Within DFT (r2SCAN), Cs2LiSbS4 in C2 is found to have a calculated band-gap energy of 2.7 eV. hexagonal CsF (cesium fluoride) in P63/mmc was studied in hybrid DFT (HSE06), where its calculated band-gap energy equals 7.3 eV. In the lab, CsF (rocksalt, Fm-3m) shows a band gap of 9.9 eV.